Q: What does r2SCAN+rVV10 give for a free-standing (011) slab of polar orthorhombic (Pca21) ZrO2 with 8 cation layers (polar axis c, with 1 H2O taken up on each face per 38 Å² cell) (remark: not checked against measurements; includes the effect of the field from its faces' net charge; it may have no barrier to the lower form; only metastable)?
A: The half the slab's total excess 2D stress along the 5.27 Å lattice vector (tensile positive) is -1.04 N/m, the excess stress per surface transverse to the 5.27 Å cell edge (positive values tensile) is 0.28 N/m and the excess shear stress abs(σ12) per slab surface (axis 1 along the 5.27 Å lattice vector) is 0.07 N/m.

Q: What does LAK on r2SCAN geometries give for an O atom (neighbours Ga at 1.85 Å (which has 4 O), Zn at 1.97 Å (5 O), Zn at 1.99 Å (4 O), Zn at 2.19 Å (5 O); 2.39 Å from the defect) at interstitial H (charge 0; as H on metal; nearest metals Zn at 1.8 Å, Zn at 2.4 Å, Ga at 2.7 Å, Ga at 2.8 Å and In at 3.3 Å) in a-In–Ga–Zn–O with cation ratio In:Ga:Zn = 1:3:6 (remark: a learned potential made the glass; the structure isn't a minimum in HSE06; this form is never the stable one in HSE06)?
A: The isotropic ¹⁷O hyperfine constant a_iso is -56.2 MHz, the ¹⁷O hyperfine principal value (smallest in magnitude) is -38.0 MHz, the principal value of A(¹⁷O) with the second-largest magnitude is -38.5 MHz and the oxygen-17 principal hyperfine parameter A of largest magnitude is -92.1 MHz.

Task: estimate the DFT (LDA) result for monoclinic (P21/c) ZrO2 with Y on 6.25% of cation sites and F on 3.12% of anion sites (stress-free, one quasi-random Zr30Y2O62F2 cell) (remark: not checked against measurements).
Answer: shortest lattice parameter of the pseudocubic cell 5.111 Å, intermediate pseudocubic lattice constant 5.186 Å and long-axis lattice parameter of the pseudocubic cell 5.265 Å

Q: What does r2SCAN+rVV10 give for the band of the antisymmetric deformation of SiH3 bonded to C (the lower in wavenumber of 2 such; one mode per cell) at the reacting site after the step SiH4(g) → SiH3* + H* (at two bonded surface atoms (bare Si and bare C)) on 4H-SiC(11-20) surface with all other sites capped by H (1.1 nm² cell) (remark: not checked against measurements; the product may have lower forms)?
A: The infrared band strength per cell for out-of-plane polarisation is 12 km/mol.

Task: estimate the LDA on r2SCAN+rVV10 geometries result for a slab model of the monoclinic HfO2 (101) surface (P21/c, free-standing, 8 cation layers) (bare) (remark: not checked against measurements).
Answer: specific surface energy (mean of both faces) 2.01 J m⁻², energy with respect to the bulk monoclinic (P21/c) phase 640.4 meV per cation and absolute vacuum-level difference between the two surfaces 0.01 eV

Q: What does rev-vdW-DF2 give for Rh(C2H5)(CO)2* dissociation into Rh(CO)2* and C2H5* on Rh(111)?
A: The d(Rh–C) at the transition state for the bond being cleaved is 2.21 Å, the absolute value of the transition-state imaginary frequency, frozen slab is 48 cm⁻¹, the Bader charge on the adsorbate in the transition state (net) is -0.44 e and the ZPE correction to Ea,fwd is -0.06 eV.

Q: What does HSE06 on r2SCAN+rVV10 geometries give for orthorhombic Pca2_1 Hf0.5Zr0.5O2 with Gd and Ga on 3.12% and 3.12% of the cation sites and compensating V_O on 1.56% of the O sites (stress-free, one quasi-random Hf15Zr15GdGaO63 cell) (remark: not checked against measurements; 4f levels left out)?
A: The theoretical energy gap (counting any defect levels) is 5.10 eV.

Q: What does r2SCAN+rVV10 give for scandium-doped GaN, hexagonal BN-like polymorph with planarity enforced, 8.33% cation-site doping (clamped to the wurtzite phase's (0001) plane at +2% biaxial strain, one quasi-random Ga44Sc4N48 cell)?
A: The effective coordination number of gallium is 3.2, the mean bond distance of Ga to its bonded neighbours is 1.890 Å, the effective coordination number of scandium is 4.3, the mean bond distance of Sc to its bonded neighbours is 2.071 Å, the effective coordination number of nitrogen is 3.2 and the mean bond distance of N to its bonded neighbours is 1.900 Å.

Q: What does PBEsol + non-self-consistent spin-orbit coupling on rescaled r2SCAN geometries give for a freestanding 0.27 nm thick membrane with (110) surface orientation, made of Ir [Fm-3m] (2 atomic layers, 300 K, current along [1-10]) (remark: not checked against measurements)?
A: The ballistic conductance per width G/W at -0.2 eV relative to the Fermi level is 5.30 G₀/nm, the ballistic conductance per width G/W at -0.1 eV relative to the Fermi level is 5.82 G₀/nm, the ballistic conductance per width G/W at +0.1 eV relative to the Fermi level is 6.57 G₀/nm and the ballistic conductance per width G/W at +0.2 eV relative to the Fermi level is 6.76 G₀/nm.

Q: What does DFT (LDA) give for SrTiO3 crystallized in a perovskite lattice ((110) film at -3% biaxial strain, space group Imma, pseudocubic axes a ≤ b, single domain at 0 K and fixed strain) (remark: the same calculation in r2SCAN+rVV10 missed its lab check; functionals disagree on whether it's polar; omits the quantum motion that keeps real SrTiO3 non-polar)?
A: The orientationally averaged static dielectric constant is 365, the zero-frequency dielectric constant for E ⊥ film plane is 580, the static dielectric constant along a is 510, the static permittivity εb is 520 and the c-axis static κ is 69.5.

Task: estimate the HSE06 on r2SCAN geometries result for interstitially incorporated K in amorphous LaAlO3 (charge +1, Fermi level at mid-gap, mean over cells' lowest sites) (remark: not checked against measurements; a learned potential made the glass).
Answer: solution energy relative to a free potassium atom -1.55 eV

Task: estimate the HISS result for H_i defect in amorphous In-Ga-Zn oxide, cation ratio In:Ga:Zn = 1:2:1 (171-atom sample no. 6, Fermi level at the conduction band minimum, against ½H2) (remark: a learned potential made the glass; not checked against measurements).
Answer: E_form (q = +1, most stable site) -0.40 eV and ΔEf(q = -1) at the lowest-energy site, with q = -1 limited to the hydride 0.41 eV

Q: What does DFT-r2SCAN give for tetragonal (P42/nmc) ZrO2 with Sr on 3.12% of the cation sites and compensating vacancies on 1.56% of the O sites (clamped to the polar phase's (111) plane at +2% biaxial strain, in its own lowest orientation, one quasi-random Zr31SrO63 cell) (remark: the same calculation in r2SCAN+rVV10 missed its lab check; the tetragonal cell is distorted, and is tetragonal only on average)?
A: The energy difference from the polar Pca2_1 film, E − E_film(Pca2_1) is 6.5 meV per formula unit.

Task: estimate the r2SCAN-D4//PBE0-D3(BJ) result for the gas-phase reaction Ir(dmap)3 + H2O → Ir(OH)(dmap)2 + Hdmap (dmap: 1-dimethylamino-2-propoxo) (remark: not checked against measurements).
Answer: reaction enthalpy change, ΔH_rxn (298 K) 41.4 kJ/mol

Q: What does DFT-r2SCAN give for Pmmn Cu3Al(100) with 16.3 O atoms per nm², deposited at random and annealed (mean of 2 samples, 92 Å² surface cell, with the a axis shorter than b)?
A: The mean interatomic distance of bonded Al–O pairs linking added atoms and substrate is 1.79 Å and the mean interatomic distance of bonded Cu–O pairs linking added atoms and substrate is 1.95 Å.

Task: estimate the ωB97X-D3(BJ) result for gaseous SiF3O (name: trifluorosiloxy radical).
Answer: zero-point energy EZP 0.325 eV, lowest harmonic frequency 103 cm⁻¹ and largest harmonic wavenumber 1025 cm⁻¹